First-principles data

[rVV10] GeBiSbTe4 (R3m), neutral antisite Te on the Ge sublattice, 28 atoms/cell: mean outward relaxation of the nearest neighbours around the defect = 0.334 angstrom, greatest distance moved by any host atom = 0.377 angstrom
[DFT (PBEsol)] MgZn5O6 (Cm), neutral Zn vacancy (site 5 of 5), 36-atom cell: mean outward relaxation of the nearest neighbours around the defect = 0.213 angstrom, greatest distance moved by any host atom = 0.301 angstrom
[DFT (PBEsol)] InGaAl2N4 (Pm), neutral Al-on-In antisite, 32-atom cell: mean outward relaxation of the nearest neighbours around the defect = -0.195 angstrom, greatest distance moved by any host atom = 0.205 angstrom
[DFT (PBE)] BaSrMgWO6 (F-43m), neutral Mg-on-W antisite, 40-atom cell: mean outward relaxation of the nearest neighbours around the defect = 0.086 angstrom, greatest distance moved by any host atom = 0.087 angstrom
[DFT (PBE)] cubic RbMgF3, neutral F monovacancy, 35 atoms/cell: mean outward relaxation of the nearest neighbours around the defect = 0.074 angstrom, greatest distance moved by any host atom = 0.074 angstrom
[DFT (PBEsol)] C49 TiSi2, neutral Ti monovacancy, 30 atoms/cell: mean outward relaxation of the nearest neighbours around the defect = -0.093 angstrom, greatest distance moved by any host atom = 0.172 angstrom
[r2SCAN meta-GGA] YSc2In2N5 (R3m), neutral antisite Y on the Sc sublattice (site 2 of 2), 30 atoms/cell: mean outward relaxation of the nearest neighbours around the defect = 0.067 angstrom, greatest distance moved by any host atom = 0.075 angstrom
[DFT (PBE)] KTaO3 (Pm-3m), neutral K monovacancy, 40 atoms/cell: mean outward relaxation of the nearest neighbours around the defect = 0.024 angstrom, greatest distance moved by any host atom = 0.026 angstrom
[DFT (PBE)] ScBi2AlO6 (R3), neutral antisite Sc on the Bi sublattice (site 2 of 2), 30 atoms/cell: mean outward relaxation of the nearest neighbours around the defect = -0.188 angstrom, greatest distance moved by any host atom = 0.334 angstrom
[r2SCAN meta-GGA] TaN (P63/mmc), neutral N monovacancy, 36 atoms/cell: mean outward relaxation of the nearest neighbours around the defect = -0.009 angstrom, greatest distance moved by any host atom = 0.043 angstrom
[DFT (PBEsol)] Mn2SSe (R-3m), neutral Mn vacancy, 28-atom cell: mean outward relaxation of the nearest neighbours around the defect = 0.075 angstrom, greatest distance moved by any host atom = 0.122 angstrom
[DFT (PBEsol)] ZrTiN2 (P-6m2), neutral N monovacancy, 36 atoms/cell: mean outward relaxation of the nearest neighbours around the defect = 0.052 angstrom, greatest distance moved by any host atom = 0.146 angstrom
[DFT-LDA] Hf3TiC4 (R-3m), neutral Hf monovacancy (site 2 of 2), 32 atoms/cell: mean outward relaxation of the nearest neighbours around the defect = 0.074 angstrom, greatest distance moved by any host atom = 0.074 angstrom
[DFT (PBE)] In3GaN4 (P3m1), neutral Ga monovacancy, 32 atoms/cell: mean outward relaxation of the nearest neighbours around the defect = 0.328 angstrom, greatest distance moved by any host atom = 0.329 angstrom
[DFT (PBEsol)] Mg4Se3Te (Cm), neutral antisite Se on the Mg sublattice (site 2 of 4), 32 atoms/cell: mean outward relaxation of the nearest neighbours around the defect = 0.058 angstrom, greatest distance moved by any host atom = 0.262 angstrom
[DFT (PBEsol)] CoFe (P4/mmm), neutral Fe-on-Co antisite, under -3.6% of biaxial strain in the (001) plane, 32-atom cell: mean outward relaxation of the nearest neighbours around the defect = 0.001 angstrom, greatest distance moved by any host atom = 0.008 angstrom